Calculated properties

a KO₄I(001) slab [I4₁/a] (9.7 Å thick) was studied in DFT (PBE), where its mean nearest-neighbor separation equals 1.978 Å, its z_max − z_min of the slab's atomic positions equals 8.512 Å and its separation of the closest pair of atoms equals 1.794 Å.